{"compound": "Zn3HgS2Se2", "space_group": "C2", "method": "DFT (PBEsol)", "hole mass (harmonic mean over directions) [m_e]": 0.210, "shear modulus (Hill average) [GPa]": 26.39, "Young's modulus (Hill average) [GPa]": 70.01, "highest zone-centre vibration of the computed cell [cm⁻¹]": 310.6, "energy of mixing from Hg2SSe and Zn2SSe in the I-42d structure [meV/atom]": 8.451, "Poisson's ratio (Hill average)": 0.326}
{"compound": "SrMgBr2", "space_group": "R-3m", "method": "LDA (VWN)", "hole mass (harmonic mean over directions) [m_e]": 0.527}
{"compound": "Cs2SrOsO6", "space_group": "Fm-3m", "method": "r2SCAN+D3(BJ)", "remark": "doubtful", "hole mass (harmonic mean over directions) [m_e]": 3.877}
{"compound": "RbNa2LaI6", "space_group": "R3", "method": "r2SCAN+D3(BJ)", "remark": "doubtful", "hole mass (harmonic mean over directions) [m_e]": 3.884}
{"compound": "RbCsAuBi", "space_group": "Ama2", "method": "hybrid DFT (HSE06)", "remark": "doubtful", "hole mass (harmonic mean over directions) [m_e]": 1.478}
{"compound": "Mg2HgZn2Se5", "space_group": "R3m", "method": "DFT (LDA)", "hole mass (harmonic mean over directions) [m_e]": 0.199}
{"compound": "Rb2K2Na4SeS3", "space_group": "I4mm", "method": "DFT (PBEsol)", "remark": "doubtful", "hole mass (harmonic mean over directions) [m_e]": 1.343}
{"compound": "Ir4SbAs3Se4", "space_group": "R3", "method": "DFT (r2SCAN)", "hole mass (harmonic mean over directions) [m_e]": 0.455, "highest zone-centre vibration of the computed cell [cm⁻¹]": 270.4, "energy of mixing from IrSbSe and IrAsSe in the P213 structure [meV/atom]": 23.96}
{"compound": "RbBaCO3F", "space_group": "P-6m2", "method": "DFT (r2SCAN)", "remark": "doubtful", "hole mass (harmonic mean over directions) [m_e]": 5.272}
{"compound": "Ir2As2TeSe", "space_group": "P2_1", "method": "rev-vdW-DF2", "hole mass (harmonic mean over directions) [m_e]": 0.407, "energy of mixing from IrAsTe and IrAsSe in the P213 structure [meV/atom]": 28.30}
{"compound": "RbRhSe2", "space_group": "R3m", "method": "DFT (PBEsol)", "hole mass (harmonic mean over directions) [m_e]": 1.200, "shear modulus (Hill average) [GPa]": 29.74, "Young's modulus (Hill average) [GPa]": 76.21, "elastic constant C11 [GPa]": 112.3, "elastic constant C12 [GPa]": 44.46}
{"compound": "InGa2Al2As5", "space_group": "I-4m2", "method": "DFT (r2SCAN)", "hole mass (harmonic mean over directions) [m_e]": 0.178}
{"compound": "KNaRb2Se2", "space_group": "P4mm", "method": "DFT (r2SCAN)", "remark": "doubtful", "hole mass (harmonic mean over directions) [m_e]": 1.784}
{"compound": "AgAlSiSe4", "space_group": "I-4", "method": "MS-B86bl", "hole mass (harmonic mean over directions) [m_e]": 0.980}
{"compound": "Ga4TeSeS2", "space_group": "Cm", "method": "SCAN+rVV10", "hole mass (harmonic mean over directions) [m_e]": 0.340, "energy of mixing from Ga2SeS and Ga2TeS in the C2/m structure [meV/atom]": 8.574}
{"compound": "LaHfTaO6", "space_group": "P4_2nm", "method": "DFT (r2SCAN)", "hole mass (harmonic mean over directions) [m_e]": 4.397}
{"compound": "Mg2Cd3Se2Te3", "space_group": "Imm2", "method": "TASK", "hole mass (harmonic mean over directions) [m_e]": 0.461}
{"compound": "InGa4P5", "space_group": "I-4", "method": "r2SCAN+rVV10", "hole mass (harmonic mean over directions) [m_e]": 0.220}
{"compound": "MgCd3S3Se", "space_group": "Cm", "method": "DFT (LDA)", "hole mass (harmonic mean over directions) [m_e]": 0.302}
{"compound": "Ba3PtO4", "space_group": "I4/mmm", "method": "DFT (PBEsol)", "remark": "doubtful", "hole mass (harmonic mean over directions) [m_e]": 2.621}
{"compound": "BaTiAs2O8", "space_group": "P-3", "method": "DFT (r2SCAN)", "remark": "doubtful", "hole mass (harmonic mean over directions) [m_e]": 1.929}
{"compound": "SbGaO2S", "space_group": "P4mm", "method": "DFT (PBEsol)", "hole mass (harmonic mean over directions) [m_e]": 0.569, "shear modulus (Hill average) [GPa]": 22.75, "Young's modulus (Hill average) [GPa]": 63.70, "elastic constant C11 [GPa]": 185.8, "elastic constant C12 [GPa]": 124.8}
{"compound": "LiPbIrH6", "space_group": "F-43m", "method": "r2SCAN+rVV10", "remark": "doubtful", "hole mass (harmonic mean over directions) [m_e]": 1.862}
{"compound": "SrLa2O2F4", "space_group": "I4/mmm", "method": "DFT (r2SCAN)", "hole mass (harmonic mean over directions) [m_e]": 4.821}